Calculated properties

Calculations on Pt_Ru in tetragonal Sn2Ru (space group No. 140) (1 in every 8 substituted) with r2SCAN meta-GGA yield a density of states within about 0.4 eV of the Fermi level of 0.543 states/eV per atom.
Calculations on Si_As in hexagonal AuTa4C2As (space group No. 187) (1 in every 4 substituted) with r2SCAN+SOC yield a density of states within about 0.4 eV of the Fermi level of 0.343 states/eV per atom.
Calculations on tetragonal PdLaSi (space group No. 109) with PBEsol+SOC yield a density of states within about 0.4 eV of the Fermi level of 0.672 states/eV per atom.
With HSE06 hybrid DFT, we obtain for In_Ga in hexagonal GaAu2Mg (space group No. 194) (1 in every 8 substituted) a density of states within about 0.4 eV of the Fermi level of 0.188 states/eV per atom.
Calculations on Ge_Ga (9-fold site) in tetragonal Ga5Mn (space group No. 140) (1 in every 20 substituted) with GGA-PBEsol yield a density of states within about 0.4 eV of the Fermi level of 0.591 states/eV per atom, a spin polarisation near the Fermi level of -17.39 % and a largest spin moment on one atom of 1.455 μB.
Calculations on Au_Ni in trigonal CuNiBa6 (space group No. 163) (1 in every 4 substituted) with r2SCAN meta-GGA yield a density of states within about 0.4 eV of the Fermi level of 0.967 states/eV per atom.
With r2SCAN meta-GGA, we obtain for B_i (q = 0) in hexagonal RhIr6Mo (space group No. 187) (24-site supercell) a density of states within about 0.4 eV of the Fermi level of 0.936 states/eV per atom.
Calculations on V_Hf (q = 0) (next to 2 B and 4 C) in cubic Hf4BC3 (space group No. 221) (32-site supercell) with r2SCAN meta-GGA yield a density of states within about 0.4 eV of the Fermi level of 0.309 states/eV per atom.
Calculations on Zr6ZnBi2 (space group P-62m) with OFR2 yield a density of states within about 0.4 eV of the Fermi level of 0.687 states/eV per atom.
With r2SCAN meta-GGA, we obtain for a neutral C-on-N antisite in NbMo3C2N2 (space group P-6m2) (32-atom cell) a density of states within about 0.4 eV of the Fermi level of 0.264 states/eV per atom.
With HISS, we obtain for TiGa6 (space group P63/mmc) a density of states within about 0.4 eV of the Fermi level of 0.285 states/eV per atom.
With r2SCAN meta-GGA, we obtain for Zn_Mg (q = 0) (4-fold site) in triclinic Al4Zn4Mg5 (space group No. 2) (26-site supercell) a density of states within about 0.4 eV of the Fermi level of 0.365 states/eV per atom.
Calculations on tetragonal RuTiBa2O6 (space group No. 123) with r2SCAN meta-GGA yield a density of states within about 0.4 eV of the Fermi level of 0.356 states/eV per atom.
With HISS, we obtain for V_Rh (q = 0) in tetragonal Ga3RhSr (space group No. 107) (25-site supercell) a density of states within about 0.4 eV of the Fermi level of 0.401 states/eV per atom.
Calculations on tetragonal Cu3CoTi4 (space group No. 99) with r2SCAN+rVV10 yield a density of states within about 0.4 eV of the Fermi level of 0.847 states/eV per atom.
Calculations on Ti8Ta6Al (space group R-3) with r2SCAN meta-GGA yield a density of states within about 0.4 eV of the Fermi level of 1.188 states/eV per atom.